Computed values

classical Monte Carlo in a field (on HSE06's couplings and r2SCAN+U's moments) gives rhombohedral GaVO3 [R3c, rhombohedral] a peak magnitude of ΔSM per unit volume for μ₀ΔH = 5 T of 78 mJ/(cm³ K) and a peak magnitude of ΔSM for μ₀ΔH = 5 T of 14.0 J/(kg K).